DFT results

bare non-crystalline Al2O3, surface Al atom (bonded to 3 O, and to N of the adsorbate; 0.2 Å below the adsorbate-free surface's top heavy atom) beside intact adsorbed HNMe2, adsorption density 0.90 nm⁻²
functional: PBEsol ΔSCF on r²SCAN+rVV10 geometries
remark: one small patch, and a learned potential made the glass
core-level Al 2p3/2 binding-energy shift (relative to the substrate's own line): -0.77 eV

clean InAs(110) surface, Al atom (in C2H6Al; bonded to 2 C, and to 2 As of the surface) of the adsorbed product of the step AlMe3 → AlMe2* + Me*, adsorption density 0.64 nm⁻²
functional: HSE06 ΔSCF on r²SCAN+rVV10 geometries
remark: not checked against measurements; the product may have lower forms
core-level Al 2p3/2 binding-energy shift (relative to Al bonded to 3 C in gaseous AlMe3): -1.50 eV